Computed values

| compound | space group | case | method | remark | result | experiment |
|---|---|---|---|---|---|---|
| CdMg5O6 | R3 | - | GGA-PBEsol | - | E_f -2.42 eV per atom | - |
| Bi4O4Br3Cl | I4mm | - | PBE+D3(BJ) | - | static dielectric constant ε_0 41.1 | - |
| LaFe2Si2 | I4/mmm | - | GGA-PBE | - | lattice parameter a 4.061 Å; lattice constant c 9.952 Å; theoretical density 6.207 g cm⁻³; mean nearest-neighbor separation 2.474 Å; shortest interatomic distance 2.291 Å | a = 4.042, c = 10.14 Å (X-ray diffraction) |
| (110) zinc-blende GaP surface | F-43m | 17.3 Å thin film | HSE06@PBE | - | electron affinity 4.03 eV | electron affinity = 3.45 eV (single crystal, (110) face, cleaved surface, approximate preliminary value, photoemission) |
| MnNbAs2 | P-3m1 | (10-10) surface, 12.4 Å film | GGA-PBE | - | E_surf 1.04 J/m^2 | - |
| W2Mo2S5Se3 | Cm | sheet, 2 layers | r2SCAN+D3(BJ) | - | cleavage energy E_cl 0.48 J/m^2 | - |
| In2Ga3P5 | R3m | - | LDA | - | electron band mass 0.12 mₑ | - |
| (11-20) CdHg2SeTe2 surface | P3m1 | 4.6 Å thin film | r2SCAN+rVV10 | - | electron affinity 3.67 eV | - |
| PbCdSSe | R3m | - | GGA-PBEsol | - | E_f -0.52 eV per atom | - |
| Ti2Mo5 | Fmmm | - | EAM (force field) | - | bulk modulus B_0 202 GPa | - |
| (11-20) CuPt-ordered InGaSb2 surface | - | 8.9 Å thin film | LDA | - | IP 4.76 eV | - |
| AlCu | - | (11-20)-oriented slab, around 8 Å thick, {110} surface in the parent cubic setting | r²SCAN | doubtful | density of states within about 0.2 eV of the Fermi energy 0.461 states/eV per atom | - |
| TaVO4 | Cmmm | Cl(O) (next to 1 Ta and 2 V), 25% Cl substitution | GGA-PBEsol | - | density of states within about 0.4 eV of the Fermi energy 0.434 states/eV per atom; spin polarisation in the vicinity of the Fermi level 62.94 %; net magnetic moment of the simulation cell (spin only) 2.928 μ_B; maximum site-projected spin moment 1.801 μ_B | - |
| NbSeTe | P63mc | - | PBE+D3(BJ) | - | volume per atom 23.3 Å^3/atom | - |
| Zn3S2Se | P3m1 | Cl(Se) (site 1 of 2), 1/8 substitution | LDA | doubtful: it includes the strain energy of another functional's geometry | substitutional energy 1.15 eV | - |
| half-Heusler LiZnSb | - | - | HSE03 | - | calculated maximum bandgap in the neighbourhood of the Fermi energy 1.328 eV; calculated HOMO-LUMO gap 1.328 eV | - |
| FeNi6Sb | P4/mmm | neutral Va(Ni) (next to 4 Fe and 8 Ni), 32-atom supercell, elemental reference states | PET-OMat-S (machine-learned potential) | - | formation enthalpy 1.84 eV | - |
| HfSnO4 | Pmmm | - | B3LYP | - | calculated band gap E_g 4.08 eV | - |
| Ni2GeSi | Pmn21 | - | GGA-PBE | doubtful: it includes the strain energy of another functional's geometry | E_f -0.39 eV per atom | - |
| (111) B32 LiZn surface | - | 3.5 Å thin film | GGA-PBEsol | - | mean nearest-neighbor separation 2.549 Å; film thickness (nucleus to nucleus) 2.498 Å; shortest interatomic distance 2.498 Å | - |
| (010) Ta6CN5 surface | Amm2 | 13.7 Å thin film | RPBE | - | work function φ 4.27 eV | - |
| Ag2AlGaAs2I2 | C2 | (100) surface, 6.1 Å film | PBEsol+D3 | - | electron affinity 3.49 eV | - |
| Ge3Si3C2 | R3m | neutral Si(Ge) (next to 4 Si), 32-atom supercell, elemental reference states | LDA | doubtful: it includes the strain energy of another functional's geometry | formation enthalpy -0.19 eV | - |
| Zn4S3Te | P3m1 | (11-20) surface, 5.9 Å film | RPBE | - | IP 5.59 eV | - |
| NbCoPb | F-43m | - | LDA | doubtful | direction-averaged hole mass m_h (harmonic mean) 1.284 mₑ | - |
| Pb4SeSTe2 | P4/mmm | - | GGA-PBE | - | volume per atom 32.1 Å^3/atom | - |
| (110) AlSb surface | F-43m | 4.4 Å thin film | GGA-PBE | - | mean nearest-neighbor separation 2.642 Å; film thickness (nucleus to nucleus) 2.766 Å; shortest interatomic distance 2.642 Å | - |
| bcc Fe | - | - | GGA-PBEsol | - | lattice parameter a 2.800 Å; theoretical density 8.453 g cm⁻³; mean nearest-neighbor separation 2.424 Å; shortest interatomic distance 2.424 Å | a = 2.866 Å (bcc, polycrystal, 298 K, high-purity vacuum-melted iron), density = 7.874 g/cm³ (at STP) |
| Mg2TiO4 | P4122 | N substituting for O (next to 3 Mg and 1 Ti), 1 in 16 | PBE+U | - | calculated maximum bandgap in the neighbourhood of the Fermi energy 2.502 eV; calculated HOMO-LUMO gap 0.376 eV | - |
| LiCl | P63mc | (10-10) surface, 10.2 Å film | PBE+D3(BJ) | - | calculated band gap E_g 5.85 eV | bulk LiCl (phase not stated): band gap = 9.4 eV (minimum gap) |
| (010) La3SiI5 surface | P-1 | 8.7 Å thin film | PBEsol+D3 | - | calculated minimum direct band gap 0.556 eV | - |
| (100) AlGa2N3 surface | Imm2 | 7.9 Å thin film | HSE06@PBE | - | electron affinity 3.43 eV | - |